r2SCAN meta-GGA predicts that the (0001) β-Nb2C surface (P-31m) (terminated by C over 3 Nb) has a work function of 4.63 eV.
r2SCAN meta-GGA predicts that the (100) surface of La21Mn8C12Sb7 (Fm-3m) (ending in La5Sb5 over 2 C) has a work function of 3.03 eV.
r2SCAN meta-GGA predicts that the (101) La6SnBi surface (P4/mmm) (terminated by a half-occupied layer of LaBi over 2 La) has a work function of 2.93 eV.
r2SCAN meta-GGA gives the (111) RuIn3 surface (P4_2/mnm) (terminated by a half-occupied layer of In over In) a work function of 4.08 eV.
r2SCAN meta-GGA predicts that the (110) Gd2Cu2In surface (P4/mbm) (terminated by a half-occupied layer of Gd over Cu) has a work function of 3.55 eV.
r2SCAN meta-GGA gives the (11-20) UFe3B2 surface (P6/mmm) (terminated by UFeB2 over 2 Fe) a work function of 3.44 eV.
r2SCAN meta-GGA predicts that the (110) La3Co2B2N3 surface (I4/mmm) (terminated by La3B2N3 over 2 Co) has a work function of 1.95 eV.
r2SCAN meta-GGA gives the (10-11) Y2Rh3Ge surface (R-3m) (terminated by Rh over Y) a work function of 3.49 eV.
r2SCAN meta-GGA gives the (010) surface of LaNi (Cmcm) (ending in La over Ni) a work function of 2.32 eV.
r2SCAN meta-GGA predicts that the (001) SrPdPt surface (Imma) (terminated by 2 Pd over Sr) has a work function of 3.85 eV.
r2SCAN meta-GGA gives the (20-1) Sc2WMn3 surface (C2/m) (terminated by a half-occupied layer of W over Sc) a work function of 3.04 eV.
r2SCAN meta-GGA predicts that the (11-20) Zr6CoAl2 surface (P-62m) (terminated by Zr over 2 Zr) has a work function of 3.60 eV.
r2SCAN meta-GGA gives the (10-10) Ti4GeC3 MAX phase surface (terminated by Ge (out of Ti2GeC2) over 2 Ti (out of Ti4C2), 2 C (out of Ti2GeC2), Ti2Ge (out of Ti2GeC2), Ti2C2 (out of Ti4C2), Ti2C2 (out of Ti2GeC2) and Ti2GeC2) a work function of 3.99 eV.
r2SCAN meta-GGA gives the (10-10) surface of SrPt5 (P6/mmm) (ending in SrPt over Pt) a work function of 3.31 eV.
r2SCAN meta-GGA gives the (10-10) Ti10Si7 surface (P-31m) (terminated by 2 Si over 2 Ti) a work function of 4.68 eV.
r2SCAN meta-GGA gives the (110) GaSi64 surface (P-43m) (terminated by 16 Si over 16 Si and 16 Si) a work function of 5.11 eV.
r2SCAN meta-GGA gives the (110) ErZn12 surface (I4/mmm) (terminated by a half-occupied layer of Zn over ErZn2) a work function of 4.16 eV.
r2SCAN meta-GGA gives the (10-10) surface of C14 HfAl2 (P63/mmc) (ending in Hf2Al over 2 Al) a work function of 3.93 eV.
r2SCAN meta-GGA gives the (20-1) NiV4S8 surface (C2/m) (terminated by a half-occupied layer of Ni over S, 2 S, S and 3 V) a work function of 5.35 eV.
r2SCAN meta-GGA predicts that the (11-20) surface of Hf2Fe12P7 (P-6) (ending in P over Fe) has a work function of 4.00 eV.
r2SCAN meta-GGA predicts that the (100) surface of Mg5TiZn6 (Cmmm) (ending in Mg5TiZn6 over Mg5TiZn6) has a work function of 4.01 eV.
r2SCAN meta-GGA gives the (10-11) V3AlC2 surface (P6_3/mmc) (terminated by V (out of VAlC) over C, Al (out of VAlC), V, V, VC (out of VAlC) and C) a work function of 3.72 eV.
r2SCAN meta-GGA predicts that the (111) half-Heusler MgPtSb surface (terminated by Sb over Pt) has a work function of 4.74 eV.
r2SCAN meta-GGA predicts that the (10-10) surface of Ti2PtAuAl2 (P-6m2) (ending in half a plane of AuAl over PtAl) has a work function of 4.39 eV.
r2SCAN meta-GGA gives the (001) ZrRh2Pt surface (P4/mmm) (terminated by a half-occupied layer of Rh over ZrPt) a work function of 4.21 eV.
r2SCAN meta-GGA gives the (0001) SrAgGa surface (P-6m2) (terminated by Sr over AgGa) a work function of 2.43 eV.
r2SCAN meta-GGA predicts that the (10-11) MoSn2 surface (P6_222) (terminated by Sn over Sn and MoSn) has a work function of 4.27 eV.
r2SCAN meta-GGA predicts that the (111) Sc6Sn2O surface (Fm-3m) (terminated by a half-occupied layer of O over Sc3Sn) has a work function of 3.59 eV.
r2SCAN meta-GGA predicts that the (001) CrCoP surface (Pnma) (terminated by Cr over P) has a work function of 4.23 eV.
r2SCAN meta-GGA gives the (101) Pt8Al21 surface (I4_1/a) (terminated by Al over PtAl3, Pt, Al, PtAl and 4 Al) a work function of 4.37 eV.
r2SCAN meta-GGA gives the (100) LuNi4Au surface (F-43m) (terminated by 2 Ni over Lu) a work function of 4.43 eV.
r2SCAN meta-GGA predicts that the (100) La2Co2Ga2C surface (C2/m) (terminated by Ga (out of CoGa) over Co (out of CoGa) and La) has a work function of 4.19 eV.